Calculated properties

r2SCAN gives Pb4SnSe2Te3 in R3m a formation energy from the elements of -0.52 eV/atom. r2SCAN gives FeZn2InN in P4/mmm (remark: not the ground state; doubtful: the cell isn't fully relaxed) a formation energy from the elements of 0.32 eV/atom. r2SCAN+rVV10 gives TaPtS3Se in P3m1 a formation energy from the elements of -0.79 eV/atom. TM predicts that Mg2TiSiN4 in Pmc21 has a formation energy from the elements of -1.24 eV/atom. AM05 gives BaPt3B in P4mm a formation energy from the elements of -0.44 eV/atom. HSE06 predicts that CrTiNbN3 in I4mm (remark: not the ground state; doubtful: it includes the strain energy of another functional's geometry) has a formation energy from the elements of -1.13 eV/atom. r2SCAN predicts that CdSbSe2I in C2/m has a formation energy from the elements of -0.55 eV/atom. PBEsol gives Au3InSn2 in P6/mmm a formation energy from the elements of -0.04 eV/atom. RPA@PBEsol gives TaRh in P4/nmm (remark: doubtful: it includes the strain energy of another functional's geometry) a formation energy from the elements of -0.41 eV/atom. HSE06+D3(BJ) predicts that C6H4FN3 in Fdd2 has a formation energy from the elements of 0.11 eV/atom. SevenNet-l3i5 (machine-learned potential) predicts that Y2MnNi4As3 in P-4m2 has a formation energy from the elements of -0.72 eV/atom. HSE06+D3(BJ) predicts that C7H9NO2Se in P1 (remark: doubtful: it includes the strain energy of another functional's geometry) has a formation energy from the elements of -0.11 eV/atom.